| Compound | Case | Theory | Remark | Result |
|---|---|---|---|---|
| amorphous In2O3 | In atom (bonded to 7 O at 2.10 to 2.38 Å), defect-free, quenched sample 6 | HSE06 on r2SCAN geometries | such values missed their lab check, which had only other elements; a learned potential made the glass | ¹¹⁵In nuclear quadrupole coupling constant (C_Q) 164 MHz |
| amorphous indium gallium zinc oxide with an atomic ratio of In:Ga:Zn = 3:2:1 | In atom (bonded to 5 O at 2.07 to 2.15 Å), pristine, quenched model 3 | HSE06 on r2SCAN geometries | such values missed their lab check, which had only other elements; a learned potential made the glass | ¹¹⁵In nuclear quadrupole coupling constant (C_Q) 206 MHz |
| amorphous indium gallium zinc oxide with an atomic ratio of In:Ga:Zn = 4:1:1 | In atom (bonded to 5 O at 2.05 to 2.19 Å) (the lower in coupling of 2 such), pristine, quenched model 5 | HSE06 on r2SCAN geometries | such values missed their lab check, which had only other elements; a learned potential made the glass; the sign means little, as η is near 1 | ¹¹⁵In nuclear quadrupole coupling constant (C_Q) -182 MHz |
| a-InZnO (In:Zn = 5:1) | In atom (bonded to 5 O at 2.07 to 2.28 Å) (the lower in coupling of 2 such), pristine, quenched model 6 | DFT (r2SCAN) | such values missed their lab check, which had only other elements; a learned potential made the glass | ¹¹⁵In nuclear quadrupole coupling constant (C_Q) -229 MHz; quadrupolar asymmetry parameter η_Q 0.67 |
| a-InZnO (In:Zn = 1:3) | In atom (bonded to 5 O; 3.65 Å from the defect) at an O vacancy (charge +2; the missing O was bonded to 1 In and 4 Zn; nearest metals Zn at 2.0 Å, Zn at 2.1 Å, Zn at 2.3 Å, In at 2.4 Å and Zn at 3.0 Å) | DFT (r2SCAN) | such values missed their lab check, which had only other elements; a learned potential made the glass; includes a lasting rearrangement of the glass; the sign means little, as η is near 1 | ¹¹⁵In nuclear quadrupole coupling constant (C_Q) 127 MHz; quadrupolar asymmetry parameter η_Q 0.93 |
| a-InGaO (In:Ga = 3:1) | In atom (with a share of the trapped electrons; neighbours O at 2.08, 2.18 and 2.24 Å; nearest metal In at 2.97 Å; 1.56 Å from the defect) at an O vacancy (charge 0; the missing O was bonded to 3 In; nearest metals In at 1.6 Å, In at 2.2 Å, In at 2.6 Å, In at 2.8 Å and Ga at 3.0 Å) | DFT (r2SCAN) | such values missed their lab check, which had only other elements; a learned potential made the glass | ¹¹⁵In nuclear quadrupole coupling constant (C_Q) -290 MHz; quadrupolar asymmetry parameter η_Q 0.45 |
| amorphous In-Ga oxide (In:Ga = 2:1) | In atom (bonded to 5 O; to 6 O without the defect; 2.33 Å from the defect) at an O vacancy (charge +2; the missing O was bonded to 1 In and 2 Ga; nearest metals Ga at 2.1 Å, Ga at 2.2 Å, In at 2.3 Å, Ga at 3.2 Å and In at 3.5 Å) | HSE06 on r2SCAN geometries | such values missed their lab check, which had only other elements; a learned potential made the glass | ¹¹⁵In nuclear quadrupole coupling constant (C_Q) 334 MHz |
| amorphous In-Ga-Zn oxide (In:Ga:Zn = 3:1:1) | In atom (bonded to 6 O at 2.09 to 2.50 Å), defect-free, quenched sample 8 | HSE06 on r2SCAN geometries | such values missed their lab check, which had only other elements; a learned potential made the glass | ¹¹⁵In nuclear quadrupole coupling constant (C_Q) -252 MHz |